Compound & Symmetry & System & Method & Remark & Result \\
\hline
wurtzite ZnO & - & Pd incorporated on the Zn sublattice, total spin moment of 2 μB in the 0 charge state and 1 μB in the -1 charge state & HISS + one-dimensional multiphonon theory with HSE06 coupling & such values missed their lab check badly, and real capture can be far faster & direct non-radiative multiphonon capture cross-section for electrons at room temperature, defect initially in charge state 0 5.5e-16 cm² \\
rutile SnO2 & P42/mnm, tetragonal & complex of N incorporated on the O sublattice and N incorporated on the O sublattice, lowest-energy configuration for each charge state & DFT-HSE06 & not checked against measurements & relaxation volume in charge state 0 6.0 Å^3 \\
O interstitial in 1:1:2 (In:Ga:Zn) amorphous In-Ga-Zn oxide & - & at a site where it rests at charge 0 as a peroxide ion, with O bonded to Ga at 1.97 Å, Ga at 2.05 Å, and O bonded to Ga at 1.92 Å, Zn at 1.95 Å, Fermi level at the conduction band minimum, against ½O2 & HISS & a learned potential made the glass; not checked against measurements, and a related check on crystals missed; one site in one model; includes a lasting rearrangement of the glass & charged-state formation energy (q = -2) -1.45 eV \\
free-standing slab model of the anatase (I41/amd) TiO2 (101) surface containing 6 cation layers & - & 2x1 slab supercell without adsorbates & one-shot HSE06 on r2SCAN+rVV10 orbitals and geometries & not checked against measurements; one-shot gaps come out too wide in this compound; the k-mesh can miss a band edge & EA (average of both surfaces) 4.29 eV; calculated bandgap energy (counting any surface states) 4.11 eV \\
atomic O overlayer on Ni-terminated δ-Ni2Si(100), with axes b < a < c & - & A = 1.05 nm² & r2SCAN+rVV10//rev-vdW-DF2 & not checked against measurements; the surface itself rearranges; at best metastable in rev-vdW-DF2; may include the slab's own magnetism; may be far too high, as forms that rebuild the surface were set aside & ΔE_f per adsorbate at 15.3 nm^-2 vs. O2(g), mean -2.50 eV \\
EtCOOH adsorbed on amorphous Si3N4 with 4.3 NH2 and 4.3 NH per nm² & - & 0.86 intact molecules per nm² & r2SCAN+rVV10 & one small patch, and a learned potential made the glass; the surface is metastable, as it has a lower form & length of the shortest O-H···N H-bond, measured from the adsorbate H atom to the acceptor 1.57 angstrom; largest change in O-H bond length on adsorption 0.074 angstrom; largest change in C-O bond length on adsorption -0.034 angstrom; largest Δr(C–C) upon adsorption 0.011 angstrom \\
bixbyite In2O3 & Ia-3, cubic & Cr incorporated on the In sublattice, charge +1, spin 1, on the In site with 6 O at a mean 2.19 Å, about C2 symmetry, nucleus: In with 6 O at 2.13 to 2.26 Å, 3.33 Å from the atom with the most spin, mean of 2 alike & PBEsol on HSE06 geometries & the isotropic part lacks core polarization & Fermi contact hyperfine parameter a of ¹¹⁵In 89.6 MHz; ¹¹⁵In dipolar hyperfine coupling T (A∥ = A_iso + 2T) 2.07 MHz \\
aqueous-phase [Cu(C4H5NO4)(H2O)]− & - & distorted T-shaped, singlet, ligand bound by 1 amine N and 1 carboxyl O; ligand, in any protonation state: iminodiacetate & ωB97M-V/SMD//B3LYP-D4 with no outer waters & - & highest occupied MO energy -7.960 eV; orbital energy of the possibly diffuse LUMO 0.751 eV; continuum solvation free energy ΔG_solv -286.1 kJ/mol; dipole moment relative to the centre of mass 9.33 D \\
a-InGaZnO4 containing one V_O & - & simulation cell of 168 atoms, sample ID 6, Fermi level at the conduction band bottom, energies vs. ½O2 & DFT-r2SCAN & a learned potential made the glass; not checked against measurements & lowest defect formation energy over all sites, charge state +2 2.05 eV; lowest defect formation energy over all sites, charge state 0 2.95 eV \\
zero-bias junction of w-Al0.67Sc0.33N(0001) with N-terminated VN(111) on both sides & - & idealized single-domain stack with sharp interfaces, film of 8 cation planes with minority cations ordered in zigzag chains, its in-plane lattice imposed on VN (NaCl prototype) & LDA on r2SCAN+rVV10 geometries & the same calculation in HSE06 missed its lab check; an electrode reconstructed; sensitive to spin & electron Schottky barrier height with polarization pointing away from the interface 1.89 eV; n-type Schottky barrier with polarisation pointing towards the interface 1.85 eV; Φ_p (P pointing away from the interface) 0.76 eV; Schottky barrier for holes Φ_Bp (P toward the contact) 0.80 eV \\
AuAl2 & Fm-3m, cubic & C1 (fluorite) structure, fully relaxed tensile deformation in the [100] direction & DFT-r2SCAN & past the first instability in r2SCAN & frequency of the softest non-translational phonon mode in a small supercell under 17.5% tensile strain (negative values denote imaginary modes) 1.57 THz; frequency of the softest non-translational phonon mode in a small supercell under 20% tensile strain (negative values denote imaginary modes) 1.53 THz; frequency of the softest non-translational phonon mode in a small supercell under 32.5% tensile strain (negative values denote imaginary modes) 1.03 THz \\
gas-phase oxidative addition Rh(C2H4)Cp + H2 → RhH2(C2H4)Cp & - & - & transition-state theory with Eckart tunneling on CCSD(T)//ωB97X-D3(BJ) & the same calculation in ωB97M-V missed its lab check on rates; in ωB97M-V at 300 °C it's limited by collisions, so only an upper bound; overstated, as the saddle lies below the reactants; may be far slower at low pressure; its basis overbinds saddles with such heavy atoms, so the barrier is probably too low & base-10 logarithm of the limiting high-pressure rate constant k_∞ in cm³ molecule⁻¹ s⁻¹ at 100 °C -8.8; base-10 logarithm of the limiting high-pressure rate constant k_∞ in cm³ molecule⁻¹ s⁻¹ at 200 °C -8.8; base-10 logarithm of the limiting high-pressure rate constant k_∞ in cm³ molecule⁻¹ s⁻¹ at 300 °C -8.7; base-10 logarithm of the limiting high-pressure rate constant k_∞ in cm³ molecule⁻¹ s⁻¹ at 400 °C -8.7 \\
diamond cubic Si & Fd-3m & vacancy of Si next to a vacancy of Si, in its lowest form at each charge & DFT-HSE06 & the spin is unsure & ΔE^f (q = -1, E_F = E_v, hydrostatic, ΔV/V_0 = -1.5%) -277 meV; ΔE^f (q = -1, E_F = E_v, hydrostatic, ΔV/V_0 = +1.5%) 224 meV; change in defect formation energy at +2% biaxial strain in the (001) plane, most favorable orientation, charge state -1, Fermi level at the VBM 22 meV; change in defect formation energy at -1% strain under uniaxial stress along [110] for charge state -1, most favorable orientation, Fermi level at the VBM -347 meV; change in defect formation energy at +1% strain under uniaxial stress along [110] for charge state -1, most favorable orientation, Fermi level at the VBM -12 meV \\
Zr-doped InGaZnO4 (R3m, 25% of Zn sites substituted, 3.1×10²¹ cm⁻³) & - & non-SOC calculation, crystal with distinct Ga and Zn layers, ordered array of charge-neutral dopants, undoped lattice constants from r2SCAN & LAK on r2SCAN geometries & not checked against measurements & ratio of doped to pristine band group velocity at the Fermi level, with supercell folding corrected for 0.93; spectral weight of the unfolded band at the Fermi surface 84 %; Zr-projected weight of the band at E_F 6.5 %; wavefunction weight of the undoped band on the replaced atom at k_F 2.0 % \\
gaseous MoCpF2 & - & name: (cyclopentadienyl)difluoromolybdenum & ωB97X-D3(BJ) & a ground state's spin is unsure & Mo Hirshfeld charge 0.64 e; q_Hirshfeld(Cp) 0.03 e; Hirshfeld (stockholder) charge of each F atom -0.33 e; Hirshfeld spin population ρ_spin(Mo) 2.53; Hirshfeld spin population of the cyclopentadienyl (Cp) group 0.22; Hirshfeld spin on each F 0.13 \\
the fcc Rh(111) / 12.4 Cl atoms per nm² / fcc Rh(111) junction & - & listed from the bottom up, close-packed rows parallel, the two leads twinned & r2SCAN + Landauer transport & this method missed its lab check on sharp joins of pure metals; an idealized interface; tunneling, so only an order of magnitude; it has moments that may be an artifact & areal resistance 50.7 fΩ m²; mean reflection coefficient for electrons 99.1 %; specific Landauer conductance (per unit area) 0.01956 ×10¹⁵ S/m² \\
Cu at the symmetric [1-100] tilt grain boundary with (11-22) boundary plane in hcp Ru & - & preferred segregation site, areal solute density 1/0.95 nm⁻² & DFT-r2SCAN & - & nearest Ru neighbor distance of the Cu solute 2.52 angstrom; net atomic charge of the Cu solute (Bader) 0.05 e; volume of the Voronoi polyhedron around the Cu solute 13.8 Å^3 \\
rutile TiO2 with 2 Sc for Ti and 2 Sb for Ti in 8 formula units & - & lowest arrangement found, stress-free, space group C2/m & r2SCAN+rVV10 & not checked against measurements & avg. bond distance for Ti 1.954 angstrom; minimum first-shell bond length R_min of Ti 1.853 angstrom; effective number of nearest neighbors around Ti 5.7; maximum Ti displacement from the ideal position 0.12 angstrom; avg. bond distance for Sc 2.080 angstrom; minimum first-shell bond length R_min of Sc 2.063 angstrom \\
*CH3CCHC(CH3)O → *CH3CCHC(CH2)O + *H on the Co/Si-terminated CoSi(100) facet & - & - & optB88-vdW//rev-vdW-DF2 & the same calculation in rev-vdW-DF2 missed its lab check & activation energy (E_a) relative to the adsorbed reactant state 0.60 eV \\
W & Im-3m & free-standing 0.67 nm thick (110) film, 3 atomic layers, with 7 Cl atoms/nm² adsorbed in an ordered layer on the top face & DFT-r2SCAN & - & relaxed interlayer distance between layers 1 and 2 from the top 2.199 angstrom; relaxed interlayer distance between layers 2 and 3 from the top 2.179 angstrom \\
amorphous SiO2 with 4.1 OH per 100 Å² of surface & - & H2O adsorbed on a full inhibitor layer of 2,2,6,6-tetramethyl-3,5-heptanedione (enol) (bound by Hthd + OH* → C11H19O2* + H2O; 1.4 per nm²), in-plane cell area 1.45 nm², pressure of the gas 10 Pa & transition-state theory on HSE06-D3(BJ)//r2SCAN+rVV10 & r2SCAN+rVV10 missed its lab check on layers' densities and losses; one patch of a glass that a learned potential made; the reference surface relaxed to a lower form; the slab has a lower form & log10 of the equilibrium fractional coverage by the intact molecule at 250 °C, ignoring reactions -8.2 \\
an extra Sc atom in hydrogenated amorphous silicon carbonitride (SiCN:H) with 39% H & - & charge +1, mean over cells' lowest sites & DFT-r2SCAN & the glass is a bond-switching model & QTAIM charge of Sc 1.91 e; net spin moment 0 μ_B \\
elementary step MoOCl2* + * → MoCl2* + O* on Mo(321) & - & - & RPBE//rev-vdW-DF2 & this method puts whole depositions too far uphill & ΔE_rxn (species adsorbed separately) -0.61 eV \\
CaF2 & Fm-3m & Ge on Ca's site & DFT-r2SCAN & - & Ge local moment for q = -1 (PAW sphere) 0.36 μ_B; Ge local moment for q = -3 (PAW sphere) 0.34 μ_B \\
interstitial H near the interface of SiO2 on Si0.5Ge0.5(001) strained to Si & - & 5.6 Å into the amorphous SiO2 from interface 1, bonded to 1 O at charge +1, bonded to 1 Si at charge -1 & DFT-HSE06 & one site in one model; this method missed its lab check & a_iso (1H, atom with the most spin, q = 0) 1467.0 MHz \\
polar Pca2₁ phase of HfO2 with 3.12 cat.% Ba and compensating vacancies on 1.56% of O sites & - & coherent with the (001) plane of the polar phase at -1% biaxial strain, in its own most stable orientation, one SQS supercell (Hf31BaO63) & DFT (LDA) & not checked against measurements & ΔE vs. polar Pca21 film 0.0 meV per formula unit \\
a-Ga2O3 & - & interstitial H (charge 0; as unbonded H; nearest metals Ga at 2.6 Å, Ga at 2.9 Å, Ga at 2.9 Å, Ga at 2.9 Å and Ga at 3.0 Å) & HSE06 on r2SCAN geometries & not checked against measurements; a learned potential made the glass; the structure isn't a minimum in HSE06; this form is never the stable one in HSE06 & square root of the second central moment of the full EPR spectrum due to In, Ga and H hyperfine interactions 24.9 mT; second-moment width √M_2 of the full In, Ga and H ESR hyperfine envelope omitting the nucleus with the largest share of M_2 1.9 mT; normalized participation ratio of the spin density (~180-atom cell) 0.011 \\
one Ti adatom on free-standing monolayer 1H-MoS2 carrying a columnar O double substitution of S & - & - & r2SCAN+rVV10 & this method missed its lab check & energy at the top of the pass-through barrier, relative to the atom far from the sheet -1.13 eV; transition-state energy for passing through the sheet, relative to bulk Ti 3.74 eV; ΔE_TS for passing through the sheet (ref. adatom on pristine sheet) 1.31 eV \\
a free-standing (100) film of 8 cation layers cut from tetragonal (P42/nmc) Hf0.5Zr0.5O2 & - & indexed on a 3.6 × 3.6 × 5.2 Å cell, Hf and Zr in alternate planes, bare & PBEsol on r2SCAN+rVV10 geometries & not checked against measurements; the film left that phase as it relaxed, and what it became depends on the search & slab energy in excess of the bulk crystal divided by the total area of both surfaces 1.208 J/m^2; ΔE vs. bulk monoclinic (P21/c) 456.4 meV per cation; absolute electrostatic potential energy difference between the vacuum regions on either side of the slab 0.00 eV \\
unsupported (111) nanosheet comprising 5 cationic layers of orthorhombic Pca21-HfO2 & - & polarization along c, HCl adsorbed on both sides, 3 per side per 45 Å² surface cell & r2SCAN on r2SCAN+rVV10 geometries & not checked against measurements & parent-crystal ΔE vs. bulk monoclinic (P21/c) 61.7 meV per cation \\
rearranged CFClI2⁺ → CFI2⁺ + Cl (gas phase) & - & - & ωB97M-V//ωB97X-D3(BJ) & not checked against measurements & E_diss at 0 K 1.46 eV \\
P42/nmc tetragonal ZrO2, Sc on 6.25% of cation sites, compensating O vacancies on 1.56% of O sites & - & coherent with the (001) plane of the polar phase at 0% biaxial strain, in its own most stable orientation, one SQS supercell (Zr30Sc2O63) & HSE06 on r2SCAN+rVV10 geometries & not checked against measurements & HOMO energy relative to the polar Pca2_1 film, anion-aligned -0.14 eV; CBM relative to the polar Pca21 film's CBM, anion-aligned 0.43 eV \\